DFT results

| Compound | Space group | Case | Method | Density of states within about 0.4 eV of the Fermi level [states/eV per atom] |
|---|---|---|---|---|
| NiCuSn2 | P-3m1 | - | r2SCAN | 0.392 |
| monoclinic AgCu$_2$ | C2/m | Cu$_{Ag}^{0}$ defect (12-fold site), supercell size: 36 atoms | HSE12s | 0.240 |
| hexagonal IrRhTa | P6$_3$/mmc | Ir$_{Ta}^{0}$ defect, supercell size: 36 atoms | r2SCAN+SOC | 0.723 |
| hexagonal C$_2$GaSeTi$_4$ | P$\bar{6}$m2 | Zr$_{Ti}$ defect (site 2 of 2), 1 out of 16 | HSE06 | 0.231 |